We ran PBEsol+U+V (U and V by linear response) on O4-CoLiO2 [No. 186] (element: Co) and found that its largest magnetic moment on any atom calculated with PBEsol+U+V is 0.00 μB.

When Li4MoPtSi2 [P-4m2] is calculated with r2SCAN, the mass density is 5.65 g/cm³, the cohesive energy Ec is 3.77 eV atom⁻¹ and the N(EF) is 0.312 per eV per atom.